Calculated properties

Sc6CoSb2 (space group P-62m, no. 189)
functional: r2SCAN meta-GGA
ε″ (interband, 0.5 eV): 41
ε″ (interband, 0.75 eV): 28
ε″ (interband, 1 eV): 25
ε″ (interband, 1.25 eV): 23
ε″ (interband, 1.5 eV): 21
ε″ (interband, 2 eV): 15

Sc2RuSn (space group P4/mmm)
functional: r2SCAN meta-GGA
ε″ (interband, 0.5 eV): 42
ε″ (interband, 0.75 eV): 27
ε″ (interband, 1 eV): 26
ε″ (interband, 1.25 eV): 36
ε″ (interband, 1.5 eV): 34
ε″ (interband, 2 eV): 22

La5Al5Sn (space group P-6m2, no. 187)
functional: r2SCAN meta-GGA
ε″ (interband, 3 eV): 16
ε″ (interband, 5 eV): 7.4

Sr2Pd3PtBi4 (space group P-4m2, no. 115)
functional: r²SCAN+rVV10
ε″ (interband, 0.5 eV): 83
ε″ (interband, 0.75 eV): 46
ε″ (interband, 1 eV): 29
ε″ (interband, 1.25 eV): 21
ε″ (interband, 1.5 eV): 16
ε″ (interband, 2 eV): 8.7